{"formula": "m-ZrO2", "case": "Ti–F complex (Ti_Zr–F_i), charge -2, spin 1/2, about C1 symmetry, nucleus: O with 1 Ti at 2.00 Å and 2 Zr at 2.03 to 2.04 Å, 2.0 Å from the atom with the most spin", "xc": "PBEsol on HSE06 geometries", "isotropic hyperfine interaction with the oxygen-17 nucleus [MHz]": 5.06, "anisotropic ¹⁷O hyperfine coupling constant b (A∥ = a + 2b) [MHz]": -2.23, "¹⁷O nuclear quadrupole coupling e²Qq/h [MHz]": 1.79, "Voronoi spin population of the atom [electrons]": 0.019}
{"formula": "polar orthorhombic Hf0.5Zr0.5O2 (space group Pca2_1) with 12.5% of the cations replaced by Al and 6.25% by Mo", "case": "stress-free, one quasi-random Hf13Zr13Al4Mo2O64 cell, uniform polarization reversal with the polar and spacer layers swapping roles", "xc": "DFT (r2SCAN)", "remark": "not checked against measurements", "E_reversed − E_initial (dopants fixed in place) [meV per formula unit]": -20.6, "half of the polarisation reversal 2P_s along the c-axis [μC/cm2]": 31.4}
{"formula": "amorphous HfO2 with a surface OH density of 6.7 nm⁻²", "case": "band of the O-H stretch of hydrogen-bonded OH bonded to two Hf (one mode per cell) at the reacting site before the step O-H* + HfCl4 → O-HfCl3* + HCl, 1.2 nm² cell", "xc": "r2SCAN+rVV10", "remark": "such values missed their lab check in r2SCAN+rVV10; one small patch, and a learned potential made the glass", "vibrational frequency in the harmonic approximation [cm^-1]": 3528, "harmonic wavenumber ν̃ of the deuterated analogue (D instead of H) [cm^-1]": 2570}
{"formula": "W", "sg": "No. 223", "case": "Fe solute", "xc": "RPBE on r2SCAN geometries", "remark": "the same calculation in r2SCAN missed its lab check on differences between solutes", "equilibrium Ea for diffusion via vacancies, from the ground-state site [eV]": 6.21}
{"formula": "elementary step AlH(CH3)2* + NiCl2* → AlH(CH3)2Cl* + NiCl* on Al-terminated NiAl(100)", "xc": "optB88-vdW//rev-vdW-DF2", "remark": "this method puts whole depositions too far uphill; a bond is so stretched that an adsorbate may be little more than its pieces", "reaction energy relative to isolated adsorbed species, without coadsorbate interactions [eV]": -0.05}
{"formula": "bare Cu(111)", "case": "one impact of a neutral 50 eV Ar atom, incident along the normal, on a line that passes 0.71 Å from Cu at the top and 1.90 Å from Cu at the top, slab at 0 K", "xc": "r2SCAN molecular dynamics", "remark": "one trajectory, not a mean", "residual kinetic energy of the retained atoms when the run ends at 531 fs [eV]": 7.02, "net potential energy gained by the end of the 531 fs simulation [eV]": 10.77, "time-integrated power lost through damping to the surrounding solid at the end of the 531 fs trajectory [eV]": 27.60}
{"formula": "gaseous InMe(SMe)", "case": "name: (methanethiolato)(methyl)indium", "xc": "G0W0@ωB97X-D3(BJ)//ωB97X-D3(BJ)", "remark": "not checked against measurements", "negative of the energy of occupied level 1 relative to vacuum, counted from the highest, degenerate levels grouped [eV]": 7.4, "negative of the energy of occupied level 2 relative to vacuum, counted from the highest, degenerate levels grouped [eV]": 8.8, "negative of the energy of occupied level 3 relative to vacuum, counted from the highest, degenerate levels grouped [eV]": 9.1, "negative of the energy of occupied level 4 relative to vacuum, counted from the highest, degenerate levels grouped [eV]": 9.7, "negative of the energy of occupied level 5 relative to vacuum, counted from the highest, degenerate levels grouped [eV]": 11.3, "negative of the energy of occupied level 6 relative to vacuum, counted from the highest, degenerate levels grouped [eV]": 11.8}
{"formula": "formation of Hhfac* and CH3O* from hfac* and CH3OH* on Ir(211)", "case": "Hhfac: hexafluoroacetylacetone (enol), hfac: hexafluoroacetylacetonate", "xc": "optB88-vdW//rev-vdW-DF2", "remark": "the same calculation in rev-vdW-DF2 missed its lab check", "ETS − EIS, with the reactants adsorbed separately as the initial state [eV]": 0.17}
{"formula": "Si-CH3-terminated α-cristobalite SiO2(101) at 4.9 groups nm⁻²", "case": "etch step (*O)3Si(CH3) + HF(g) + HF(g) → (*O)3SiF + CH4(g) + HF(g) (HF replacing CH3, with a second HF as the proton's relay), 1.63 nm² cell", "xc": "r2SCAN+rVV10", "remark": "this method missed its lab check on barriers", "E(TS) − E(adsorbed reactants) [eV]": 2.18, "ETS (relative to separated reactants) [eV]": 1.21, "backward activation energy Ea,b (adsorbed products as reference) [eV]": 3.30}
{"formula": "Si-I", "case": "Au–Te complex (Au_Si–Te_Si), charge 0, spin 1/2, about Cs symmetry, nucleus: Si with 4 Si at 2.34 to 2.36 Å, 5.77 Å from the atom with the most spin, mean of 2 alike", "xc": "DD-PBE0 on HSE06 geometries", "remark": "the isotropic part lacks core polarization", "²⁹Si a_iso [MHz]": -9.92, "²⁹Si anisotropic HFCC A_aniso (A∥ = A_iso + 2A_aniso) [MHz]": -2.11}
{"formula": "SiO2/Si3N4 interface", "case": "N atom (bonded to 4 Si at 1.84 to 2.01 Å; 4.4 Å from the defect's centre; 5.3 Å into the amorphous Si3N4 from the other interface) at an N vacancy (charge +1; 6.2 Å into the amorphous Si3N4 from the interface) in a stack", "xc": "PBEsol ΔSCF on HSE06 geometries", "remark": "atoms' shifts narrowly missed their lab check; one small model of the interface", "N 1s binding energy shift with respect to the same atom without the defect [eV]": 1.59, "N 1s binding-energy shift excluding final-state screening, vs. the same atom with no defect [eV]": 1.92, "final-state relaxation contribution to the N 1s BE shift vs. the same atom with no defect [eV]": -0.33}
{"formula": "Al3 Ru2", "sg": "No. 139", "xc": "PBEsol on rescaled r2SCAN geometries", "remark": "not checked against measurements", "ballistic conductance per cross-sectional area of the bulk crystal for [010] transport at room temperature [×10¹⁵ S/m²]": 0.493}
{"formula": "monoclinic Ga2O3", "case": "C–C complex (C_O–C_O), charge +1, spin 1/2, on the O site with 3 Ga at a mean 1.91 Å and the O site with 3 Ga at a mean 1.91 Å, about Ci symmetry, nucleus: O with 4 Ga at 1.90 to 2.11 Å, 3.18 Å from the atom with the most spin, mean of 2 alike", "xc": "hybrid DFT (HSE06)", "PAW-sphere p spin population of the atom [electrons]": 0.011}
{"formula": "Al3O3N with an amorphous structure", "case": "reaction Al-O + HCl → Al-Cl + H-O of one molecule with one Al-O bond, at one 1.76 Å bond picked as typical, with the attacked Al bonded to 2 O and 2 N, and the leaving O to 3 Al at angles of 93° and 137° to the bond", "xc": "transition-state theory on r2SCAN+rVV10", "remark": "not checked against measurements; a learned potential made the glass; other bonds change too; may be several orders of magnitude too high; the search is unsure in glasses with a metal; the attacked bond doesn't fully break; no tunnelling or back reaction", "base-10 logarithm of the unimolecular rate constant in s⁻¹ for reaction of the pre-reactive complex at 25 °C": 12.1, "decadic logarithm of the rate in s⁻¹, normalised per bond, with the dissolved molecules in equilibrium with 1 bar of gas at 25 °C": -57.4}
{"formula": "a-InZnO (In:Zn = 2:1)", "case": "O atom (neighbours In at 2.08 Å (which has 6 O), In at 2.08 Å (6 O), In at 2.15 Å (6 O); 3.44 Å from the defect) at an O vacancy holding one H (charge +1; as H on metal; the missing O was bonded to 3 In; nearest metals In at 2.0 Å, In at 2.3 Å, In at 3.4 Å, In at 3.6 Å and In at 3.8 Å)", "xc": "HSE06 on r2SCAN geometries", "remark": "such values missed their lab check; a learned potential made the glass", "¹⁷O quadrupole coupling constant (C_Q) [MHz]": 4.68, "EFG asymmetry parameter η": 0.67}
{"formula": "Ga1 In1 O4 Zn1", "sg": "No. 10", "case": "Sn–vacancy complex (Sn_Ga–V_Zn), with its cations ordered, net spin 1 μB at charge +2 and 0 μB at charge +1", "xc": "DD-r2SCAN + one-dimensional multiphonon theory with HSE06 coupling", "remark": "one charge is never the lowest (negative U); other routes probably dominate; such values missed their lab check badly, and real capture can be far faster", "electron capture cross-section σn at room temperature via direct multiphonon emission, defect charge q = +2 before capture [cm²]": 1.6e-15}
{"formula": "gaseous Al(SiMe3)Cl", "case": "name: chloro(trimethylsilyl)aluminium", "xc": "G0W0@ωB97X-D3(BJ)//ωB97X-D3(BJ)", "remark": "not checked against measurements", "negative of the energy of occupied level 13 relative to vacuum, counted from the highest, degenerate levels grouped [eV]": 22.2, "negative of the energy of occupied level 14 relative to vacuum, counted from the highest, degenerate levels grouped [eV]": 23.1, "negative of the energy of occupied level 15 relative to vacuum, counted from the highest, degenerate levels grouped [eV]": 24.3}
{"formula": "initially unpassivated GaN(10-10) with hydrogen adsorbed to an areal density of 2.0 atoms/nm²", "case": "0.99 nm² cell", "xc": "r2SCAN+rVV10", "Bader charge state (average net charge) of newly added H attached to 1 N [e]": 0.36, "mean H-N bond length for added H bonded to 1 N [angstrom]": 1.020}
{"formula": "Al3 Li1", "sg": "No. 221", "case": "Cl at a vacancy of Al near Al on Li's site", "xc": "RPBE + defect scattering theory", "remark": "not checked against measurements", "residual resistivity per atomic percent in the dilute limit [μΩ cm per at.%]": 13.2}
{"formula": "V_O+N near the SiO2/Si0.75Ge0.25(001) interface, with the Si0.75Ge0.25 strained to Si", "case": "0.3 Å into the Si0.75Ge0.25 from interface 1", "xc": "DFT (r2SCAN)", "remark": "one site in one model; one charge is only metastable; the defect moves or rebonds away from this site; the same calculation in HSE06 missed its lab check", "ε(+1/0) − E_VBM, Si0.75Ge0.25 [eV]": -0.06, "ε(+1/-1) − E_VBM, Si0.75Ge0.25 [eV]": -0.09}
{"formula": "second Si–N cleavage intermediate of Si(NH2)2(OH)-NH2 (SiN_x cluster model) in water with H2F3⁻ as the attacking species", "case": "3 further explicit waters, etchant at 1 mol/L, associative path; at this point: adduct", "xc": "ωB97M-V/SMD//B3LYP-D4", "Wiberg bond order (WBO) of the silicon–nitrogen bond to the leaving group": 0.42, "IAO net charge q(Si) of the central atom [e]": 1.81, "IAO-derived partial atomic charge on the N being displaced [e]": -0.78, "Si-F Wiberg bond order (new bond)": 0.48}
{"formula": "Σ3 (111)[1-10] symmetric tilt grain boundary in fluorite CoSi2", "case": "pulled along its normal at 0 K with the lateral lattice held, 30-site bicrystal 3.8 Å across at its narrowest with boundaries 15 Å apart, 450 eV cutoff, strain counted from the clean bicrystal's length, tension positive", "xc": "DFT (PBEsol)", "remark": "a lower structure of the boundary may exist; the cell has a further fault beside this boundary; not fully relaxed", "normal stress at 16.5% strain [GPa]": 19.2, "normal stress at 18% strain [GPa]": 18.6}
{"formula": "amorphous Si3N4 surface carrying 4.3 × 10¹⁴ NH2/cm² and 4.3 × 10¹⁴ NH/cm²", "case": "band of the Si-N stretch of NH2 bonded to Si (mixed with the motion of the slab's own bonds; the higher in wavenumber of 2 such; 2 modes per cell) at the reacting site after the step N-H* + SiMe3(NMe2) → N-SiMe3* + HNMe2, 1.2 nm² cell", "xc": "DFT (PBEsol)", "remark": "such values missed their lab check in r2SCAN+rVV10; one small patch, and a learned potential made the glass; the product may have lower forms", "harmonic freq. (intensity-weighted avg.) [cm^-1]": 835}
{"formula": "bixbyite In2O3", "sg": "No. 206", "case": "vanadium at the In position, charge 0, spin 1, on the In site with 6 O at a mean 2.19 Å, about C2 symmetry, nucleus: In with 6 O at 2.14 to 2.23 Å, 3.33 Å from the atom with the most spin, mean of 2 alike", "xc": "hybrid DFT (HSE06)", "remark": "rough, as it's sensitive to the k-mesh; the isotropic part lacks core polarization", "isotropic hyperfine coupling constant a_iso for ¹¹⁵In [MHz]": 59.7, "¹¹⁵In anisotropic HF coupling A_aniso (A∥ = A_iso + 2A_aniso) [MHz]": 1.21}